Compound & System & Theory & Remark & Result \\
\hline
the Ca vacancy on Ca/Si-terminated CrB-type CaSi(001) & ideal cut & PBEsol + transition-state theory with r2SCAN vibrations & the same calculation in r2SCAN missed its lab check on pure metals' adatoms; its lowest form is Si vacancy plus Si on Ca's site; may not be converged with the cell's size; this ideal face wouldn't be stable in equilibrium & log10 of the surface mass-transport diffusivity δD in cm³/s at 100 °C (along [100], stoichiometric crystal) -43.7; log10 of the surface mass-transport diffusivity δD in cm³/s at 300 °C (along [100], stoichiometric crystal) -31.7; log10 of the surface mass-transport diffusivity δD in cm³/s at 400 °C (along [100], stoichiometric crystal) -28.3 \\
Si vacancy on Ni/Si-terminated fluorite NiSi2(331) & bulk-truncated surface, most stable termination & r2SCAN + transition-state theory with r2SCAN vibrations & this method missed its lab check on pure metals' adatoms; which defect holds an off-stoichiometry is unsure; this ideal face wouldn't be stable in equilibrium & log10 of the surface mass-transport diffusivity δD in cm³/s at 100 °C (across [-110], stoichiometric crystal) -47.6; log10 of the surface mass-transport diffusivity δD in cm³/s at 300 °C (across [-110], stoichiometric crystal) -33.5; log10 of the surface mass-transport diffusivity δD in cm³/s at 400 °C (across [-110], stoichiometric crystal) -29.6 \\